Calculated properties

orthorhombic ScFe2Si2 (space group Pbcm, no. 57), at a temperature of 300 K | r²SCAN | phononic part of the thermal conductivity for heat flow along the crystallographic a axis 13 W m⁻¹ K⁻¹ | lattice thermal conductivity κl in the b direction 15 W m⁻¹ K⁻¹ | lattice part of the thermal conductivity along c 19 W m⁻¹ K⁻¹
normal spinel dilithium tetrachlorozincate | r²SCAN | F_vib including zero-point energy at 50 K 34 meV atom⁻¹ | F_vib including zero-point energy at 100 K 31 meV atom⁻¹ | F_vib including zero-point energy at 200 K 13 meV atom⁻¹ | F_vib including zero-point energy at 298 K -15 meV atom⁻¹ | F_vib including zero-point energy at 600 K -142 meV atom⁻¹ | F_vib including zero-point energy at 1000 K -371 meV atom⁻¹